{"formula": "InGa2B2Bi5", "sg": "R3m", "xc": "BEEF-vdW", "electronic density of states near the Fermi level (within about 0.2 eV) [states/eV per atom]": 0.219}
{"formula": "MgGa5", "sg": "P-62m", "xc": "AM05", "remark": "doubtful", "electronic density of states near the Fermi level (within about 0.2 eV) [states/eV per atom]": 0.359}
{"formula": "ScRuCo2C", "sg": "No. 123", "case": "+2% biaxial strain in the (001) plane, other dimensions held", "xc": "r2SCAN", "electronic density of states near the Fermi level (within about 0.2 eV) [states/eV per atom]": 0.385, "spin polarisation in the vicinity of the Fermi level [%]": -7.62, "highest spin moment of any atom [μB]": 1.163, "strain-induced change in total energy [meV atom⁻¹]": 13.08, "⟨σ∥⟩ (tension positive) [GPa]": 8.531}
{"formula": "CdGa3", "sg": "No. 123", "case": "on the lattice of MgGa3", "xc": "LDA", "electronic density of states near the Fermi level (within about 0.2 eV) [states/eV per atom]": 0.329, "Fermi velocity averaged over the Fermi surface [10⁵ m/s]": 14.31}
{"formula": "TaNbMo2", "sg": "No. 123", "xc": "rSCAN", "electronic density of states near the Fermi level (within about 0.2 eV) [states/eV per atom]": 0.623, "Fermi velocity averaged over the Fermi surface [10⁵ m/s]": 6.947}
{"formula": "BaGe2", "sg": "No. 166", "xc": "HSEsol", "electronic density of states near the Fermi level (within about 0.2 eV) [states/eV per atom]": 0.150}
{"formula": "Ag3AuSn2", "sg": "No. 164", "xc": "MS0", "electronic density of states near the Fermi level (within about 0.2 eV) [states/eV per atom]": 0.332}
{"formula": "CuAl3", "sg": "No. 11", "case": "on the lattice of AgAl3", "xc": "OFR2", "electronic density of states near the Fermi level (within about 0.2 eV) [states/eV per atom]": 0.352}
{"formula": "TaNiSi", "sg": "No. 189", "xc": "optB86b-vdW", "electronic density of states near the Fermi level (within about 0.2 eV) [states/eV per atom]": 0.759}
{"formula": "Ti3WAl2", "sg": "No. 123", "xc": "BLYP", "electronic density of states near the Fermi level (within about 0.2 eV) [states/eV per atom]": 0.713}
{"formula": "Zr3IrAu2Zn3", "sg": "No. 189", "case": "on the lattice of Zr3IrNi2Zn3", "xc": "HSE06", "electronic density of states near the Fermi level (within about 0.2 eV) [states/eV per atom]": 0.340}
{"formula": "ScPt5Al2", "sg": "I4/mmm", "xc": "r2SCAN", "electronic density of states near the Fermi level (within about 0.2 eV) [states/eV per atom]": 0.190, "G_VRH [GPa]": 90.21, "Hill Young's modulus EH [GPa]": 236.7, "elastic modulus C11 [GPa]": 305.3, "elastic modulus C12 [GPa]": 164.9, "elastic modulus C13 [GPa]": 165.0}
{"formula": "Hf2S", "sg": "No. 194", "xc": "HSE06", "remark": "doubtful", "electronic density of states near the Fermi level (within about 0.2 eV) [states/eV per atom]": 0.262}
{"formula": "Zr3Ti3Te4", "sg": "No. 38", "case": "-1% uniaxial strain along [100]", "xc": "LDA", "remark": "doubtful", "electronic density of states near the Fermi level (within about 0.2 eV) [states/eV per atom]": 0.673}
{"formula": "Ba2Ag", "sg": "No. 140", "xc": "r2SCAN", "electronic density of states near the Fermi level (within about 0.2 eV) [states/eV per atom]": 1.077, "free-carrier plasma energy averaged over all directions [eV]": 3.049, "basal-plane Drude plasma energy ħω_p [eV]": 2.889, "free-carrier plasma energy in the c direction [eV]": 3.347, "directionally averaged resistivity–mean free path product [10⁻¹⁶ Ω m²]": 21.40, "(ρλ)_ab [10⁻¹⁶ Ω m²]": 23.91}
{"formula": "Mo3S2Se4", "sg": "No. 164", "xc": "r2SCAN+rVV10", "electronic density of states near the Fermi level (within about 0.2 eV) [states/eV per atom]": 0.377}
{"formula": "YNiHgSi2", "sg": "No. 119", "xc": "PBEsol", "electronic density of states near the Fermi level (within about 0.2 eV) [states/eV per atom]": 0.243}
{"formula": "CaNi2Al", "sg": "R-3m", "case": "on the lattice of CaNi2Ga", "xc": "rSCAN", "electronic density of states near the Fermi level (within about 0.2 eV) [states/eV per atom]": 0.573, "Fermi velocity averaged over the Fermi surface [10⁵ m/s]": 4.814}
{"formula": "CuAg3In2", "sg": "P2/m", "xc": "r2SCAN+rVV10", "electronic density of states near the Fermi level (within about 0.2 eV) [states/eV per atom]": 0.283}
{"formula": "NiSi2", "sg": "No. 140", "xc": "r2SCAN+rVV10", "electronic density of states near the Fermi level (within about 0.2 eV) [states/eV per atom]": 0.246}
{"formula": "BaAl2Sn3", "sg": "P6/mmm", "case": "on the lattice of BaGa2Sn3", "xc": "optB88-vdW", "remark": "doubtful", "electronic density of states near the Fermi level (within about 0.2 eV) [states/eV per atom]": 0.498}
{"formula": "SnPtS2Te2", "sg": "No. 156", "case": "+2% biaxial strain in the (0001) plane, other dimensions held", "xc": "mBEEF", "electronic density of states near the Fermi level (within about 0.2 eV) [states/eV per atom]": 0.247}
{"formula": "AlGa2Ge", "sg": "P4/mmm", "xc": "PBEsol", "electronic density of states near the Fermi level (within about 0.2 eV) [states/eV per atom]": 0.383, "free-carrier plasma energy averaged over all directions [eV]": 11.12, "basal-plane Drude plasma energy ħω_p [eV]": 10.95, "free-carrier plasma energy in the c direction [eV]": 11.45, "directionally averaged resistivity–mean free path product [10⁻¹⁶ Ω m²]": 6.122, "(ρλ)_ab [10⁻¹⁶ Ω m²]": 6.303}
{"formula": "NbPt", "sg": "No. 38", "xc": "LDA", "electronic density of states near the Fermi level (within about 0.2 eV) [states/eV per atom]": 0.987}